Computed values

Q: What does r²SCAN+rVV10 give for a Mn$_{Sc}$ center in ScTe (scandium monotelluride) (P6$_3$/mmc, No. 194) (1 out of 16)?
A: The substitution energy E$_{sub}$ is 1.73 eV.

Task: estimate the SevenNet-0 (machine-learned potential) result for vanadium on the Si site in Ni$_2$ZrSi$_2$ (I4/mmm, No. 139) (1 out of 10).
Answer: substitution energy E$_{sub}$ 2.12 eV

Q: What does r2SCAN give for a Fe$_{Ge}$ center in stannite CZGeS (I$\bar{4}$2m, No. 121) (1 out of 4)?
A: The substitution energy E$_{sub}$ is 0.01 eV.

Q: What does r²SCAN+SOC give for a Te$_{S}$ center in Cu$_2$ZnSnS$_4$ (copper zinc tin sulphide) (I$\bar{4}$, No. 82) (1 out of 16) (remark: doubtful: it includes the strain energy of another functional's geometry)?
A: The substitution energy E$_{sub}$ is 1.06 eV.